Simulation summary

Formula; Symmetry; Theory; Density of states within about 0.2 eV of the Fermi level [states/eV per atom]; Mean Fermi velocity [10⁵ m/s]
rhombohedral BaPdHgIn; R3m, No. 160; HSE06; 0.477; 5.684